compound, symmetry, theory, density of states within about 0.2 eV of the Fermi energy [states/eV per atom]
silver copper tin sulfide Ag₂CuSnS₄, "I4̄2m, #121", DFT-LDA, 0.599